DFT results

Task: estimate the WC result for Ni2GeSi (space group Pmc2_1) (remark: doubtful: the k-mesh, or the interpolation on it, may be too coarse).
Answer: electronic DOS in a window of about ±0.2 eV centered on the Fermi energy 0.296 states/eV per atom